DFT results

| Crystal | Space group | Method | Mean distance from the Ca site to its 5 nearest neighbours [Å] |
|---|---|---|---|
| Ca2LuWO6 | C2/m | r²SCAN | 2.406 |
| SrCaLaTaO6 | Cm | HSE06 | 2.402 |